Simulation summary

beta-Si3N4 (0001) (clean surface), surface Si atom (bonded to 3 N, and to F of the adsorbate; 0.3 Å below the adsorbate-free surface's top heavy atom; one of 3 alike) beside reacted MoF6 (split into F3Mo (on N) and 3 × F (on Si)), surface coverage 0.67 nm⁻² by r2SCAN+rVV10 (remark: the surface is metastable, as it has a lower form; other products may be lower) => shortest Si-N bond distance 1.61 Å, longest Si–N bond length 1.79 Å, substrate–adsorbate bond distance d(Si–F) 1.67 Å
bare InP(110), Si atom (bonded to 2 N and 2 C) of intact adsorbed SiMe2(NMe2)2, coverage 0.68 per nm² by r2SCAN+rVV10 => shortest Si-N bond distance 1.70 Å, longest Si–N bond length 1.83 Å, shortest Si-C bond distance 1.86 Å, longest Si–C bond length 1.87 Å, height along the surface normal, measured from the adsorbate-free slab's topmost heavy atom 3.3 Å